Simulation summary

compound & symmetry & case & functional & result \\
\hline
SrMg$_{2}$As$_{2}$ (10$\bar{1}$1) & No. 164 & 13.5 Å film & BEEF-vdW & ionization potential 4.05 eV \\
TaPtS2Se2 & Cm & sheet, 2 layers & BEEF-vdW & density of states within about 0.2 eV of the Fermi level 0.668 states/eV per atom \\